Calculated properties

In experiments on BiCs3Cl6 (C2/c), the density is 3.64 g/cm³ (298 K). At the r2SCAN+rVV10 level, BiCs$_3$Cl$_6$ (space group I4/m) shows a density of 3.55 g/cm³, an energy above competing phases of 47 meV/atom and a cohesive energy of 3.20 eV/atom.
Experimentally, CuAlS2 (chalcopyrite, I-42d) has a density of 3.47 g/cm³. According to r2SCAN, CuAlS2 (space group Pna21) has a density of 3.49 g/cm³, an energy above competing phases of 7 meV/atom and a cohesive energy of 4.31 eV/atom.
According to r2SCAN, YIr3Si2 (space group P6/mmm) has a density of 12.40 g/cm³, an energy above competing phases of 68 meV/atom, a cohesive energy of 6.81 eV/atom and a states at Fermi level of 0.30 per eV per atom.
According to r2SCAN, CrBaH$_8$ (space group I$\bar{4}$m2) has a density of 3.23 g/cm³ and a cohesive energy of 2.46 eV/atom.
According to r2SCAN+U, NiCl$_3$O$_2$ (space group Pc) has a density of 2.78 g/cm³ and an energy above competing phases of 72 meV/atom.
According to r2SCAN+rVV10, RbBiFe2O5 (space group P2/c) has a density of 6.02 g/cm³, an energy above competing phases of -14 meV/atom and a cohesive energy of 4.73 eV/atom.
At the PBE level, InBaCsSe$_3$ (space group Cmcm) shows a density of 4.24 g/cm³, an energy above competing phases of 38 meV/atom and a cohesive energy of 3.42 eV/atom.
According to r2SCAN, PtY$_2$Si$_3$ (space group P6/mmm) has a density of 6.49 g/cm³, an energy above competing phases of -91 meV/atom, a cohesive energy of 5.74 eV/atom and a states at Fermi level of 0.36 per eV per atom.
According to r2SCAN, Sn$_2$Rh$_4$MgLu (space group R$\bar{3}$m) has a density of 10.68 g/cm³, an energy above competing phases of 16 meV/atom, a cohesive energy of 5.04 eV/atom and a states at Fermi level of 0.54 per eV per atom.
Experimentally, NaCl (Fm-3m) has a cohesive energy of 153 kcal/mol, or 3.32 eV per atom (six-coordinate structure). Experimentally, NaCl (halite, Fm-3m) has a density of 2150 kg/m³ (mineral cement in sandstone). According to r2SCAN, NaCl (space group Cmmm) has a density of 1.27 g/cm³, an energy above competing phases of 88 meV/atom and a cohesive energy of 3.20 eV/atom.
According to PBE, KI$_3$ (space group C2/m) has a density of 2.56 g/cm³ and a cohesive energy of 1.94 eV/atom.
According to vdW-DF3-opt2, Ge3Sb2As4Te (space group R3m) has a density of 5.37 g/cm³, an energy above competing phases of 70 meV/atom and a states at Fermi level of 0.16 per eV per atom.
According to r2SCAN, Ga$_4$Ni$_3$Co$_7$ (space group R3) has a density of 9.08 g/cm³, an energy above competing phases of 178 meV/atom, a cohesive energy of 4.20 eV/atom and a states at Fermi level of 0.76 per eV per atom.
At the r2SCAN level, CaCu2Ga (space group R-3m) shows a density of 5.20 g/cm³, an energy above competing phases of 13 meV/atom, a cohesive energy of 3.47 eV/atom and a states at Fermi level of 0.38 per eV per atom.
According to r2SCAN+U, BaYMn2O5 (space group P4/nmm) has a density of 5.86 g/cm³, an energy above competing phases of -30 meV/atom and a states at Fermi level of 0.07 per eV per atom.
According to PBE, Ti$_2$BBi$_2$ (space group P6$_3$/mmc) has a density of 7.76 g/cm³, an energy above competing phases of 106 meV/atom, a cohesive energy of 4.71 eV/atom and a states at Fermi level of 0.32 per eV per atom.
At the PBE level, NiCrAs (space group P4/nmm) shows a density of 7.64 g/cm³, a cohesive energy of 4.14 eV/atom and a states at Fermi level of 0.23 per eV per atom.
At the PBE level, PtBaF$_6$ (space group R$\bar{3}$) shows a density of 6.05 g/cm³, an energy above competing phases of -176 meV/atom and a cohesive energy of 4.21 eV/atom.
According to r2SCAN, ScLaSrO$_4$ (space group Cmc2$_1$) has a density of 5.40 g/cm³, an energy above competing phases of 33 meV/atom and a cohesive energy of 6.57 eV/atom.
At the r2SCAN level, Hf$_3$InN$_4$ (space group Pm$\bar{3}$m) shows a density of 12.21 g/cm³, an energy above competing phases of 368 meV/atom, a cohesive energy of 6.39 eV/atom and a states at Fermi level of 0.27 per eV per atom.
According to r2SCAN, SnNiLi (space group P4/nmm) has a density of 5.70 g/cm³, an energy above competing phases of 94 meV/atom, a cohesive energy of 3.39 eV/atom and a states at Fermi level of 0.46 per eV per atom.
According to r2SCAN, V$_3$SnN$_3$ (space group R$\bar{3}$c) has a density of 6.53 g/cm³, a cohesive energy of 5.13 eV/atom and a states at Fermi level of 0.476 per eV per atom.
At the r2SCAN level, cubic CuSrO$_3$ shows a density of 5.88 g/cm³, an energy above competing phases of 128 meV/atom, a cohesive energy of 4.37 eV/atom and a states at Fermi level of 0.51 per eV per atom.
Measurements on CoO3H3 (phase not stated) find a density of 4.46 g/cm³. According to r2SCAN+U+rVV10, CoO$_3$H$_3$ (space group Cm) has a density of 3.83 g/cm³ and an energy above competing phases of 2 meV/atom.
At the r2SCAN+rVV10 level, HgTlSbTe$_3$ (space group R$\bar{3}$m) shows a density of 7.37 g/cm³, an energy above competing phases of 41 meV/atom and a cohesive energy of 2.41 eV/atom.
Measurements on Na2S (Fm-3m) find a density of 1.856 g/cm³ (C1) and a cohesive energy of 2.94 eV per atom (heats of formation). According to r2SCAN+rVV10, antifluorite Na2S (space group Fm-3m) has a density of 1.90 g/cm³, an energy above competing phases of -598 meV/atom and a cohesive energy of 3.05 eV/atom.
At the r2SCAN+U level, TiCoAs$_2$O$_6$ (space group P4$_2$/n) shows a density of 3.39 g/cm³ and an energy above competing phases of 87 meV/atom.
According to r2SCAN+rVV10, KCu4S4 (space group Cmmm) has a density of 3.82 g/cm³, an energy above competing phases of 74 meV/atom, a cohesive energy of 3.75 eV/atom and a states at Fermi level of 0.71 per eV per atom.
At the r2SCAN level, BaSrTi2O6 (space group P4mm) shows a density of 5.57 g/cm³, an energy above competing phases of 7 meV/atom and a cohesive energy of 6.45 eV/atom.
According to PBE, Y$_2$Lu$_3$P$_4$ (space group R$\bar{3}$m) has a density of 6.55 g/cm³, an energy above competing phases of 34 meV/atom, a cohesive energy of 5.28 eV/atom and a states at Fermi level of 0.35 per eV per atom.
At the r2SCAN level, SnPt$_4$CoSe$_{12}$ (space group C2/m) shows a density of 7.80 g/cm³, an energy above competing phases of 20 meV/atom, a cohesive energy of 3.81 eV/atom and a states at Fermi level of 0.23 per eV per atom.
At the r2SCAN+rVV10 level, NiZnTe (space group F$\bar{4}$3m) shows a density of 8.03 g/cm³, an energy above competing phases of 156 meV/atom, a cohesive energy of 3.23 eV/atom and a states at Fermi level of 0.26 per eV per atom.